Computed values

When Br/Ir(100) with 13.6 Br atoms nm⁻² adsorbed on the originally clean surface (1.18 nm² cell) is calculated with r2SCAN+rVV10 (remark: a rebuilt layer, which a real surface needn't reach), the q_Br from Bader charge analysis, averaged over added Br with 2 Ir in the first coordination shell is -0.20 e and the d_Br-Ir (avg.), added Br bound to 2 Ir is 2.516 angstrom.

When TiN(100) + 11.2 I/nm² (adsorbed on the bare surface) (0.71 nm² cell) is calculated with r2SCAN+rVV10 (remark: a rebuilt layer, which a real surface needn't reach), the q_I from Bader charge analysis, averaged over added I with 1 Ti in the first coordination shell is -0.38 e and the d_I-Ti (avg.), added I bound to 1 Ti is 2.615 angstrom.

We ran r2SCAN+rVV10 on monolayer Cl-terminated Ge(111) (one Cl per top Ge atom) after uptake of a further 3.2 Cl atoms per nm² (1.25 nm² cell) (remark: a rebuilt layer, which a real surface needn't reach) and found that its q_Cl from Bader charge analysis, averaged over added Cl with 1 Ge in the first coordination shell is -0.54 e and its d_Cl-Ge (avg.), added Cl bound to 1 Ge is 2.169 angstrom.

We ran r2SCAN+rVV10 on F/Rh(111) with 24.1 F atoms nm⁻² adsorbed on the originally clean surface (0.75 nm² cell) (remark: a rebuilt layer, which a real surface needn't reach; r2SCAN+rVV10's magnetism here may be an artefact) and found that its q_F from Bader charge analysis, averaged over added F with 2 Rh in the first coordination shell is -0.57 e and its d_F-Rh (avg.), added F bound to 2 Rh is 2.024 angstrom.

When initially clean monoclinic WO3(001) with 0.9 HF per nm² adsorbed (1.08 nm² cell) is calculated with r2SCAN+rVV10, the q_H from Bader charge analysis, averaged over added H with 1 F in the first coordination shell is 0.74 e and the d_H-F (avg.), added H bound to 1 F is 0.987 angstrom.

We ran r2SCAN+rVV10 on the clean (100) surface of cubic TaN after uptake of 20.8 H atoms/nm² (0.77 nm² cell) (remark: a rebuilt layer, which a real surface needn't reach; r2SCAN+rVV10's magnetism here may be an artefact; the slab may be too thin; the starting surface has a lower form) and found that its q_H from Bader charge analysis, averaged over added H with 2 Ta in the first coordination shell is -0.44 e and its d_H-Ta (avg.), added H bound to 2 Ta is 1.922 angstrom.

When Si(111)(2×2) + 1.3 Br/nm², adsorbed on the bare adatom–rest-atom surface (1.53 nm² cell) is calculated with r2SCAN+rVV10, the q_Br from Bader charge analysis, averaged over added Br with 1 Si in the first coordination shell is -0.70 e and the d_Br-Si (avg.), added Br bound to 1 Si is 2.256 angstrom.

We ran r2SCAN+rVV10 on the (11-20) face of 4H-SiC, initially bare, after uptake of 11.2 H per square nanometre (1.07 nm² cell) and found that its q_H from Bader charge analysis, averaged over added H with 1 C in the first coordination shell is 0.04 e and its d_H-C (avg.), added H bound to 1 C is 1.098 angstrom.